Calculated properties

DFT-PBEsol run on Ba5Sb4 (P21/c), K substituting for Ba (site 1 of 3), 1 in 20 finished: energy of substitution = 1.25 eV
r2SCAN+SOC run on Zr5Pb3As (P63/mcm, hexagonal), Zn(As) center, sublattice concentration 1/4 (remark: doubtful: it includes the strain energy of another functional's geometry) finished: energy of substitution = 1.48 eV
DFT-HSE06 run on wolframite-type ScNbO4 (P2/c), La substituting for Sc, 1 in 4 finished: energy of substitution = 0.72 eV
DFT-HSE06 run on Pt2Zn3Sn2 (P63/mmc, hexagonal), As(Sn) center, sublattice concentration 1/12 finished: energy of substitution = 0.53 eV
PET-OMAD-S (machine-learned potential) run on A15 V3Au (Pm-3n), Sc substituting for V, 1 in 24 finished: energy of substitution = -0.03 eV
DFT-PBEsol run on NpAl4 (C2/c, monoclinic), Zn(Al) center (12-fold site), sublattice concentration 1/24 (remark: not the ground state) finished: energy of substitution = 0.46 eV
r2SCAN+rVV10 run on La3InO6 (Cmc21), Pb substituting for In, 1 in 4 finished: energy of substitution = 2.14 eV
DFT-r2SCAN run on CaZnIn5 (P4/mmm, tetragonal), Hg(Zn) center, sublattice concentration 1/4 finished: energy of substitution = 0.18 eV
SevenNet-0 (machine-learned potential) run on Cs4KCuO2Se (P4/mmm, tetragonal), I(Se) center, sublattice concentration 1/4 finished: energy of substitution = -0.68 eV
PET-MAD-S 1.6 (machine-learned potential) run on La8As3Se5 (R-3m), Te substituting for Se (site 1 of 3), 1 in 10 finished: energy of substitution = 0.97 eV
SevenNet-l3i5 (machine-learned potential) run on Fe2CoAl (F-43m, cubic), Ge(Al) center, sublattice concentration 1/8 finished: energy of substitution = 0.52 eV
SevenNet-l3i5 (machine-learned potential) run on BaTiBi3 (P63/mmc, hexagonal), Sr(Ba) center, sublattice concentration 1/6 finished: energy of substitution = 0.42 eV